Calculated properties

Compound  System  Method  Remark  Barrier height from the separately adsorbed reactants [eV]
*N2H4 + *Cl → *NH2NH + *HCl on Rh(111)  -  rev-vdW-DF2  this method missed its lab check  1.49
NH* + O* → OH* + N* on Cu(111)  -  r2SCAN+rVV10//rev-vdW-DF2  the same calculation in rev-vdW-DF2 missed its lab check  1.65
the reaction Ru(cymene)(tmm)* + O* → Ru(cymene)* + CH2C(CH2)CH2O* on Ru(0001) precovered with 7.5 O per nm²  1.59 nm² cell, cymene: p-cymene, tmm: trimethylenemethane  rev-vdW-DF2  this method missed its lab check on clean surfaces' barriers; only an estimate, as no saddle converged  0.72
the reaction H2O* + O* → 2 OH* on W(110)  -  r2SCAN+rVV10//rev-vdW-DF2  the same calculation in rev-vdW-DF2 missed its lab check; a lower minimum lies just before the saddle  0.33
step in which adsorbed AlH(CH3)2F and adsorbed RhF5 react to give adsorbed Al(CH3)2F and adsorbed RhHF5 on Al/Rh-terminated RhAl(110)  -  optB88-vdW//rev-vdW-DF2  the same calculation in rev-vdW-DF2 missed its lab check; a pose with a barely broken bond is lower; only an estimate, as no saddle converged; further bonds break past the saddle; the top lies below the separated reactants or products  0.57
bimolecular surface reaction of N(CH3)2 and H2O adsorbates to HN(CH3)2 and OH adsorbates on the (111) face of molybdenum  -  optB88-vdW//rev-vdW-DF2  the same calculation in rev-vdW-DF2 missed its lab check  0.28
the reaction H2O* + Cl* → HCl* + OH* on Al-terminated γ-TiAl(110)  -  optB88-vdW//rev-vdW-DF2  the same calculation in rev-vdW-DF2 missed its lab check; a lower minimum lies just before the saddle  0.49
*C2H2 + *O → *CHC + *OH on Ir(111)  -  RPBE//rev-vdW-DF2  -  1.74
reaction Ti(CH3)2Cp2* + H* → Ti(CH3)2(Cp)* + CpH* on Al-terminated Al3Ti(110)  -  optB88-vdW//rev-vdW-DF2  the same calculation in rev-vdW-DF2 missed its lab check; only an estimate, as no saddle converged  1.98
reaction MoO2Cl2* + Si* → MoO2Cl* + SiCl* on Si-terminated Mo5Si3(110)  -  r2SCAN+rVV10//rev-vdW-DF2  the same calculation in rev-vdW-DF2 missed its lab check; a lower minimum lies just before the saddle  0.66
reaction ScCp2Cl* + Al(N(CH3)2)2* → ScCp2* + Al(N(CH3)2)2Cl* on Al/Sc-terminated Al3Sc(111)  -  optB88-vdW//rev-vdW-DF2  the same calculation in rev-vdW-DF2 missed its lab check  0.50
reaction MoO2Br2* + SiH3* → MoO2Br* + SiH3Br* on Si-terminated hexagonal MoSi2(10-11)  -  optB88-vdW//rev-vdW-DF2  the same calculation in rev-vdW-DF2 missed its lab check  1.35
elementary step Al(N(CH3)2)2* + TaI5* → Al(N(CH3)2)2I* + TaI4* over Al3Ta(110) with Al termination  -  rev-vdW-DF2  this method missed its lab check  0.00
the reaction H2* + O* → OH* + H* on Al-terminated RuAl(100)  -  optB88-vdW//rev-vdW-DF2  the same calculation in rev-vdW-DF2 missed its lab check  0.28
reaction TiCpN* + H* → TiN* + CpH* on N/Ti-terminated TiN(100)  -  optB88-vdW//rev-vdW-DF2  the same calculation in rev-vdW-DF2 missed its lab check; only an estimate, as no saddle converged  1.86
SiCl_ads + H_ads -> HCl_ads + Si_ads on CoSi2(111) (Si-terminated)  -  optB88-vdW//rev-vdW-DF2  the same calculation in rev-vdW-DF2 missed its lab check  1.71